Crystal	Space group	Method	Remark	Formation energy [eV atom⁻¹]
In<sub>5</sub>PdSc	P4/mmm, tetragonal	PET-OMAD-S (machine-learned potential)	-	-0.39
La2MgScNi4Ga4	C2/m	PET-OMat-S (machine-learned potential)	-	-0.54
LiPdBa<sub>2</sub>	R3m, rhombohedral	HSE06	-	-0.37
Al<sub>3</sub>WTi<sub>2</sub>	Cmmm, orthorhombic	PET-MAD-S 1.6 (machine-learned potential)	-	-0.31
InGa5As6	P3m1	r2SCAN+D3(BJ)+SOC	-	-0.41
Hf<sub>2</sub>CuAs<sub>3</sub>	P-4m2, tetragonal	PBEsol	-	-0.69
Zr4AlC2As	P-6m2	PBEsol	-	-0.88
Pt<sub>5</sub>Fe<sub>4</sub>	I4/mmm, tetragonal	r2SCAN+rVV10	-	-0.24
TaHf<sub>2</sub>CN	R3m, rhombohedral	vdW-DF-cx	doubtful: it includes the strain energy of another functional's geometry	-1.22
AlPd<sub>2</sub>La	P6<sub>3</sub>/mmc, hexagonal	r²SCAN	-	-0.91
Ga<sub>2</sub>S<sub>2</sub>Te	I4<sub>1</sub>md, tetragonal	LDA	doubtful: it includes the strain energy of another functional's geometry	-0.63
MgCd3S4	C2/m	SevenNet-l3i5 (machine-learned potential)	-	-0.72
VInO<sub>4</sub>	I4<sub>1</sub>/a, tetragonal	PBEsol	-	-2.05
Mg3La3AlGa2Si3	C2	HSE06	-	-0.46
ZnGeN<sub>2</sub>	R3m, rhombohedral	PBEsol	-	-0.12
MoTi<sub>2</sub>	I4/mmm, tetragonal	LDA	-	-0.08